First-principles data

Q: What does r²SCAN give for Pd8Fe2Zr (space group C2/m)?
A: The energy of formation is -0.37 eV/atom.

Q: What does r²SCAN+rVV10 give for NpLiRb2S4 (space group P2/m)?
A: The energy of formation is -1.51 eV/atom.

Task: estimate the r²SCAN result for Rh3Zr3Mg2 (space group P63/mcm).
Answer: energy of formation -0.64 eV/atom

Task: estimate the r²SCAN+rVV10 result for RePdCl6 (space group C2/m).
Answer: energy of formation -0.79 eV/atom

Q: What does r²SCAN give for RhPtGa (space group Pnma)?
A: The energy of formation is -0.55 eV/atom.

Q: What does r²SCAN+U give for FeMgCuLaO6 (space group Pc)?
A: The energy of formation is -2.06 eV/atom.

Task: estimate the r²SCAN+rVV10 result for PbRb2S2 (space group P21/c).
Answer: energy of formation -1.05 eV/atom

Q: What does r²SCAN give for ordered YMg0.25Zn0.75 (space group Pmmm)?
A: The energy of formation is -0.30 eV/atom.

Q: What does r²SCAN give for Sc7GeS5 (space group Cmcm)?
A: The energy of formation is -1.81 eV/atom.

Q: What does r²SCAN give for PtRhCoNb (space group Pmmm)?
A: The energy of formation is -0.49 eV/atom.

Q: What does r²SCAN give for Y8C3OS3 (space group R-3m)?
A: The energy of formation is -1.63 eV/atom.

Q: What does r²SCAN+U+rVV10 give for CuCrN4H12O4 (space group C2/c)?
A: The energy of formation is -0.71 eV/atom.

Task: estimate the r²SCAN+rVV10 result for SnIn3K3Br8 (space group R-3m).
Answer: energy of formation -1.21 eV/atom

Task: estimate the r²SCAN+U result for CuNiS2O8 (space group P21/c).
Answer: energy of formation -1.43 eV/atom

Q: What does r²SCAN+rVV10 give for ZrY2Rb2Se6 (space group C2/m)?
A: The energy of formation is -1.91 eV/atom.

Task: estimate the r²SCAN result for Y2WO12Se3 (space group P-1).
Answer: energy of formation -2.11 eV/atom